Task: estimate the optB88-vdW//rev-vdW-DF2 result for the reaction Al(N(CH3)2)2(CH3)* → Al(N(CH3)2)(CH3)* + N(CH3)2* on Al-terminated Al3Ti(110) precovered with 8.6 C per nm² (A = 1.4 nm²) (remark: the same calculation in rev-vdW-DF2 missed its lab check on clean surfaces' barriers; the surface itself rearranges; the layer rearranges into a lower form than its reference; the layer has a lower arrangement that the search missed; counts from the reactant's rearranged layer; may include a further rebuilding of the surface).
Answer: energy barrier for the surface reaction from the adsorbed initial state 0.48 eV and Ea of the reverse step, with the products adsorbed apart as the reference 0.41 eV

Task: estimate the rev-vdW-DF2 result for the H-transfer step from adsorbed Mo(CH2CHCHCH2)2 to the Mo(110) surface, Mo(CH2CHCHCH2)2* → Mo(CH2CHCHCH2)(CH2CHCHCH)* + H* (remark: this method missed its lab check).
Answer: energy barrier for the surface reaction from the adsorbed initial state 0.58 eV

Task: estimate the optB88-vdW//rev-vdW-DF2 result for CoH(PF3)4* dissociation into Co(PF3)4* and H* on Si-terminated CoSi2(111) with 6.1 preadsorbed Co atoms per nm² (A = 1.49 nm²) (remark: the same calculation in rev-vdW-DF2 missed its lab check on clean surfaces' barriers; an adsorbed state may be short-lived; the barrier may be far too high, as the path may not begin at the reactant's lowest pose; the program warned about an electronic state; only an estimate, as no saddle converged).
Answer: energy barrier for the surface reaction from the adsorbed initial state 0.44 eV

Q: What does rev-vdW-DF2 give for the reaction CoI* → Co* + I* on Co(0001) (remark: this method missed its lab check)?
A: The energy barrier for the surface reaction from the adsorbed initial state is 0.07 eV.

Task: estimate the rev-vdW-DF2 result for the reaction Ru(dmbd)(CO)3* → Ru(CO)3* + dmbd* on Al-terminated RuAl(100) precovered with 4.3 C2H5 per nm² (1.61 nm² cell, dmbd: 2,3-dimethylbutadiene) (remark: this method missed its lab check on clean surfaces' barriers; a lower path may have been missed; DFT didn't follow the whole path).
Answer: energy barrier for the surface reaction from the adsorbed initial state 1.59 eV and ETS − E(gas-phase reactant) 1.03 eV

Task: estimate the rev-vdW-DF2 result for the loss of one H atom from adsorbed NH3 to the Ir(111) surface, leaving NH2* and H*, at a CH2CHCH2 precoverage of 2.9 per nm² (A = 1.03 nm²) (remark: this method missed its lab check on clean surfaces' barriers).
Answer: energy barrier for the surface reaction from the adsorbed initial state 1.12 eV, Ea of the reverse step, with the products adsorbed apart as the reference 1.08 eV, ETS − E(gas-phase reactant) 0.33 eV and change in transition-state energy from the clean surface, with both energies relative to the gas 0.31 eV

Q: What does RPBE//rev-vdW-DF2 give for the reaction H2* → 2 H* on Si-terminated PtSi(011) (axes b < a < c) precovered with 5.1 CH3 per nm² (A = 1.58 nm²)?
A: The energy barrier for the surface reaction from the adsorbed initial state is 1.04 eV, the Ea of the reverse step, with the products adsorbed apart as the reference is 0.59 eV, the ETS − E(gas-phase reactant) is 1.06 eV and the change in transition-state energy from the clean surface, with both energies relative to the gas is 0.55 eV.

Q: What does rev-vdW-DF2 give for the reaction [CH3][N]1[SiH]2[N]([CH3])[C]12[CH3]* → [CH3][N]1[Si]2[N]([CH3])[C]12[CH3]* + H* on Ni(111) (remark: this method missed its lab check; it probably has a faster way to split)?
A: The energy barrier for the surface reaction from the adsorbed initial state is 0.02 eV and the ETS − E(gas-phase reactant) is -3.59 eV.

Q: What does rev-vdW-DF2 give for SiClCH3(ads) → CH3(ads) + SiCl(ads) on mixed-terminated (Si/Ti) Ti5Si3(0001) (remark: this method missed its lab check; the program warned about an electronic state)?
A: The energy barrier for the surface reaction from the adsorbed initial state is 1.34 eV.

Task: estimate the optB88-vdW//rev-vdW-DF2 result for the reaction Al(CH3CH(CH2)CH3)(Cp)* → Al(Cp)* + CH3CH(CH2)CH3* on Al-terminated Ni2Al3(10-11) (remark: the same calculation in rev-vdW-DF2 missed its lab check).
Answer: energy barrier for the surface reaction from the adsorbed initial state 0.55 eV

Q: What does RPBE//rev-vdW-DF2 give for the surface step AlH(CH3)2I* → AlH(CH3)I* + CH3* on aluminum/copper-terminated η2-CuAl(001), cell axes b < c < a (remark: the saddle is mainly another motion than the bond's breaking)?
A: The energy barrier for the surface reaction from the adsorbed initial state is 0.86 eV.

Task: estimate the RPBE//rev-vdW-DF2 result for N(CH3)2* → CH3NCH2* + H* on Si-precovered Co/Si-terminated CoSi(100) (12.8 Si/nm²) (A = 1.17 nm²) (remark: the barrier may be too high, as the path starts above the reactants' lowest state; the surface itself rearranges).
Answer: energy barrier for the surface reaction from the adsorbed initial state 1.44 eV and change in transition-state energy from the clean surface, with both energies relative to the gas 0.61 eV

Task: estimate the optB88-vdW//rev-vdW-DF2 result for the F-transfer step from adsorbed Zn(C2H5)2F to the W(110) surface, Zn(C2H5)2F* → Zn(C2H5)2* + F* (remark: the same calculation in rev-vdW-DF2 missed its lab check; an adsorbate has partly split; further bonds break past the saddle).
Answer: energy barrier for the surface reaction from the adsorbed initial state 0.03 eV

Task: estimate the optB88-vdW//rev-vdW-DF2 result for Si2H6* dissociation into SiH3SiH2* and H* on Si-terminated TaSi2(10-12) with 6.5 preadsorbed I atoms per nm² (A = 1.53 nm²) (remark: the same calculation in rev-vdW-DF2 missed its lab check on clean surfaces' barriers; the surface itself rearranges; an adsorbed state may be short-lived; the layer rearranges into a higher form than its reference, and a lower one may exist; the search may have missed a lower arrangement of the layer).
Answer: energy barrier for the surface reaction from the adsorbed initial state 1.37 eV and Ea of the reverse step, with the products adsorbed apart as the reference 0.38 eV

Q: What does RPBE//rev-vdW-DF2 give for the reaction Ni(tmeda)Cl2* → NiCl2* + tmeda* on Al/Ni-terminated NiAl(110) precovered with 21.9 Ni per nm² (1.64 nm² cell, tmeda: tetramethylethylenediamine) (remark: may include the slab's own magnetism; the program warned about an electronic state; an adsorbed state may be short-lived; the path may rise further; only an estimate, as no saddle converged; may be bound too weakly, as this method favours another spin; the top lies below the separated reactants or products)?
A: The energy barrier for the surface reaction from the adsorbed initial state is -0.04 eV.

Q: What does optB88-vdW//rev-vdW-DF2 give for surface decomposition of CH3CH2CH* to CH3CH2C* + H* on the Si termination of Mo5Si3(110) (remark: the same calculation in rev-vdW-DF2 missed its lab check)?
A: The energy barrier for the surface reaction from the adsorbed initial state is 0.58 eV.

Task: estimate the rev-vdW-DF2 result for the reaction RuOF4* → RuOF3* + F* on Ru(0001) precovered with 9.8 O per nm² (1.02 nm² cell) (remark: this method missed its lab check on clean surfaces' barriers; the layer rearranges into a higher form than its reference, and a lower one may exist; the barrier may be too high, as the path starts above the reactants' lowest state; the path may rise further; only an estimate, as no saddle converged).
Answer: energy barrier for the surface reaction from the adsorbed initial state 0.66 eV

Task: estimate the r²SCAN+rVV10//rev-vdW-DF2 result for Si3H8* dissociation into SiH3SiHSiH3* and H* on Si-terminated NbSi2(10-12) with 5.2 preadsorbed I atoms per nm² (A = 1.53 nm²) (remark: the same calculation in rev-vdW-DF2 missed its lab check on clean surfaces' barriers; an adsorbed state may be short-lived; the layer rearranges into a higher form than its reference, and a lower one may exist).
Answer: energy barrier for the surface reaction from the adsorbed initial state 0.39 eV

Task: estimate the r²SCAN+rVV10//rev-vdW-DF2 result for (CH3)2NNH2(a) → N(CH3)2(a) + NH2(a) on Rh(111) precovered with 9.9 × 10¹⁴ CO/cm² (A = 1.01 nm²) (remark: the same calculation in rev-vdW-DF2 missed its lab check on clean surfaces' barriers; the surface itself rearranges; the energy of spin polarization is rev-vdW-DF2's; the layer rearranges into a higher form than its reference, and a lower one may exist; the saddle is mainly another motion than the bond's breaking; the slab's lower magnetic state isn't used).
Answer: energy barrier for the surface reaction from the adsorbed initial state 1.87 eV and change in transition-state energy from the clean surface, with both energies relative to the gas 1.23 eV

Task: estimate the RPBE//rev-vdW-DF2 result for the reaction SiH2I2* → SiH2I* + I* on Si-terminated Mo3Si(110) precovered with 8.9 Cl per nm² (1.35 nm² cell) (remark: it may split as it lands; the layer rearranges into a higher form than its reference, and a lower one may exist; the reactant is unbound in this method, so this means little).
Answer: energy barrier for the surface reaction from the adsorbed initial state 4.37 eV

Q: What does optB88-vdW//rev-vdW-DF2 give for the reaction Hf(NH3)CpCl3* → HfCpCl3* + NH3* on Hf/N-terminated HfN(100) (remark: the same calculation in rev-vdW-DF2 missed its lab check; an adsorbate's ring lies on the surface, and has nearly left its metal; the barrier may be far too high, as the path may not begin at the reactant's lowest pose)?
A: The energy barrier for the surface reaction from the adsorbed initial state is 1.01 eV.

Q: What does rev-vdW-DF2 give for the decomposition of MoF6* into MoF5* and F* over the Mo/Si-terminated (110) facet of MoSi2 in its tetragonal phase (remark: this method missed its lab check; DFT didn't follow the whole path)?
A: The energy barrier for the surface reaction from the adsorbed initial state is 0.18 eV and the ETS − E(gas-phase reactant) is -1.76 eV.

Task: estimate the optB88-vdW//rev-vdW-DF2 result for Si2Cl6* → 2 SiCl3* on Si-terminated NiSi2(111) with 5.2 CO/nm² preadsorbed (A = 1.15 nm²) (remark: the same calculation in rev-vdW-DF2 missed its lab check on clean surfaces' barriers; only an estimate, as no saddle converged).
Answer: energy barrier for the surface reaction from the adsorbed initial state 1.15 eV and ETS − E(gas-phase reactant) 0.30 eV

Task: estimate the RPBE//rev-vdW-DF2 result for Al–CH3CH(CH2)CH3 bond cleavage in Al(CH3CH(CH2)CH3)Cl2* to AlCl2* + CH3CH(CH2)CH3* on the Al-terminated (110) surface of D023-ZrAl3.
Answer: energy barrier for the surface reaction from the adsorbed initial state 0.48 eV and ETS − E(gas-phase reactant) -0.46 eV

Q: What does r²SCAN+rVV10//rev-vdW-DF2 give for the surface step TaBr_ads → Ta_ads + Br_ads on Al3Ta(110) (Al-terminated) with 2.9 I per nm² preadsorbed (A = 1.4 nm²) (remark: the same calculation in rev-vdW-DF2 missed its lab check on clean surfaces' barriers; an adsorbed state may be short-lived)?
A: The energy barrier for the surface reaction from the adsorbed initial state is 0.39 eV and the Ea of the reverse step, with the products adsorbed apart as the reference is 0.24 eV.

Q: What does rev-vdW-DF2 give for the elementary step AlH(CH3)2* → AlH(CH3)* + CH3* on the Al/Ir termination of IrAl(110) in the presence of 15.6 preadsorbed Ir atoms/nm² (A = 1.02 nm²) (remark: this method missed its lab check on clean surfaces' barriers; a bond is so stretched that an adsorbate may be little more than its pieces; a pose with a barely broken bond is lower; an adsorbed state may be short-lived; it may split as it lands; further bonds break past the saddle)?
A: The energy barrier for the surface reaction from the adsorbed initial state is 0.39 eV.

Task: estimate the r²SCAN+rVV10//rev-vdW-DF2 result for the reaction AlH2(iPr-amd)* → AlH2* + iPr-amd* on Al/Cu-terminated θ-CuAl2(101) (iPr-amd: N,N'-diisopropylacetamidinate) (remark: the same calculation in rev-vdW-DF2 missed its lab check).
Answer: energy barrier for the surface reaction from the adsorbed initial state 1.15 eV and ETS − E(gas-phase reactant) -0.65 eV

Task: estimate the rev-vdW-DF2 result for Br transfer from adsorbed SiBr2CH3 to the Si/Ti-terminated C54-TiSi2(131) surface (unit cell with a < b < c) to give SiBrCH3* and Br* (remark: this method missed its lab check).
Answer: energy barrier for the surface reaction from the adsorbed initial state 0.02 eV